r²SCAN+rVV10 predicts that the reaction Hf(NO3)4 → Hf(NO3)3* + NO3* at a full inhibitor layer of (dimethylamino)trimethylsilane (bound by SiMe3(NMe2) + H* → SiC3H9* + C2H7N; 2.5 per nm²), less one molecule per cell, on a-HfO<sub>2</sub> with a surface OH coverage of 6.7 per nm² (1.19 nm² cell) (remark: one patch of a glass that a learned potential made) has a TS Hf–O distance (reacting, shortest of 4) of 2.24 Å and a d(Hf–O)_TS, longest of 4 reacting pairs of 3.04 Å.